Y2Sb (P4/nmm), (101) surface, 11.7 Å film by LDA => WF 2.93 eV
Ca2Ir2GaSi (P4mm) by MACE-MPA-0 (machine-learned potential) => Hill-averaged shear modulus GH 39.32 GPa, Young's modulus E in the Hill approximation 100.3 GPa, elastic constant C11 152.1 GPa, elastic constant C12 57.03 GPa, elastic constant C13 45.80 GPa, elastic constant C33 92.11 GPa